We ran DFT (LDA) on AlIn2GaSe2S2 [Cm] (remark: doubtful: it relaxed to a cell whose proportions differ from the given one's by over 8%) and found that its directionally averaged hole effective mass (harmonic mean) is 0.309 m_0. When Bi2O2BrI [P4mm] is calculated with r2SCAN+D3(BJ), the directionally averaged hole effective mass (harmonic mean) is 0.685 m_0. When K2CdSiTe4 [I-42m] is calculated with EV93 (remark: doubtful), the directionally averaged hole effective mass (harmonic mean) is 0.809 m_0. When BaSr2Sc2O6 [I4/mmm] is calculated with DFT-PBEsol, the directionally averaged hole effective mass (harmonic mean) is 1.319 m_0, the arithmetic mean of the Voigt and Reuss shear moduli is 46.75 GPa, the polycrystalline Young's modulus (Hill) is 122.6 GPa, the elastic stiffness constant C11 is 152.0 GPa and the elastic stiffness constant C12 is 108.1 GPa. When GaSiO3 [P-31m] is calculated with DFT-r2SCAN, the directionally averaged hole effective mass (harmonic mean) is 0.604 m_0. We ran DFT-PBEsol on willemite-type zinc orthogermanate (remark: doubtful) and found that its directionally averaged hole effective mass (harmonic mean) is 3.502 m_0. We ran HSE12 on Rb2ReI6 [Fm-3m] (remark: not the ground state; doubtful) and found that its directionally averaged hole effective mass (harmonic mean) is 0.866 m_0. We ran r2SCAN+D3(BJ) on a freestanding sheet of La2SeF2Cl2 [R-3m] (2 layers thick) and found that its directionally averaged hole effective mass (harmonic mean) is 0.653 m_0. When CsAcTe2 [R-3m] is calculated with DFT-PBEsol, the directionally averaged hole effective mass (harmonic mean) is 0.457 m_0, the arithmetic mean of the Voigt and Reuss shear moduli is 13.45 GPa, the polycrystalline Young's modulus (Hill) is 34.23 GPa, the elastic stiffness constant C11 is 44.29 GPa and the elastic stiffness constant C12 is 13.89 GPa. When Mg2Pb2Se3Te [P1] is calculated with r2SCAN+SOC, the directionally averaged hole effective mass (harmonic mean) is 0.310 m_0. We ran DFT-PBEsol on GaAlBAs3 [Cm] and found that its directionally averaged hole effective mass (harmonic mean) is 0.172 m_0, its arithmetic mean of the Voigt and Reuss shear moduli is 54.77 GPa, its polycrystalline Young's modulus (Hill) is 135.5 GPa, its Poisson's ratio from the Hill-averaged bulk and shear moduli is 0.237 and its empirically estimated Vickers hardness is 8.270 GPa. When Zn4SeSTe2 [I-4] is calculated with DFT-HSE06, the directionally averaged hole effective mass (harmonic mean) is 0.343 m_0 and the energy relative to the composition-weighted average of Zn2SeTe and Zn2STe in their I-42d forms is 1.218 meV/atom. We ran mTASK on InSe3 [P1] (remark: doubtful) and found that its directionally averaged hole effective mass (harmonic mean) is 1.028 m_0. When Si3CN4 [Pm] is calculated with DFT-PBEsol, the directionally averaged hole effective mass (harmonic mean) is 0.583 m_0 and the energy relative to the composition-weighted average of CN and SiN in their Pnnm forms is 180.4 meV/atom. When a freestanding sheet of CrGaSe3 [P21/m] (1-layer-thick film) is calculated with DFT-r2SCAN, the directionally averaged hole effective mass (harmonic mean) is 0.483 m_0 and the largest on-site spin moment is 3.047 μB. When a freestanding sheet of SnGeS2Se2 [P21/m] (3 layers thick) is calculated with EV93, the directionally averaged hole effective mass (harmonic mean) is 0.510 m_0. We ran DFT-r2SCAN on KTlTe2 [I4/mcm] (remark: doubtful: the gap is so narrow that the bands may be inverted) and found that its directionally averaged hole effective mass (harmonic mean) is 0.637 m_0. When Ga5P2As2Sb [C2] is calculated with DFT-r2SCAN, the directionally averaged hole effective mass (harmonic mean) is 0.176 m_0, the arithmetic mean of the Voigt and Reuss shear moduli is 48.29 GPa, the polycrystalline Young's modulus (Hill) is 118.7 GPa, the Poisson's ratio from the Hill-averaged bulk and shear moduli is 0.230 and the empirically estimated Vickers hardness is 7.292 GPa. When BaSrPBr [R3m] is calculated with DFT-r2SCAN (remark: doubtful), the directionally averaged hole effective mass (harmonic mean) is 1.759 m_0. When ZnS2C2O6F6 [R-3] is calculated with rVV10 (remark: doubtful), the directionally averaged hole effective mass (harmonic mean) is 2.853 m_0. We ran r2SCAN+SOC on a freestanding sheet of TiSnPtS6 [Cm] (2 layers thick) and found that its directionally averaged hole effective mass (harmonic mean) is 0.383 m_0. When Na2ThF6 [P-31m] is calculated with DFT-PBEsol (remark: doubtful), the directionally averaged hole effective mass (harmonic mean) is 7.955 m_0. When a sheet of WMoS3Se [C2/m] (1 layer) is calculated with r2SCAN+D3(BJ) (remark: doubtful), the directionally averaged hole effective mass (harmonic mean) is 0.488 m_0. When KAgC2 [P42/mmc] is calculated with rMS-RPBEl, the directionally averaged hole effective mass (harmonic mean) is 2.402 m_0.